LaBiRuAlO₆ (R3, rhombohedral) by PBEsol → excess enthalpy over a mechanical mixture of R3̄ La₂RuAlO₆ and R3̄ Bi₂RuAlO₆ -4.410 meV atom⁻¹, νH 0.343, polycrystalline longitudinal elastic wave velocity vl 5.708 km/s, vt (polycrystal) 2.788 km/s, Debye temperature derived from elastic moduli 413.3 K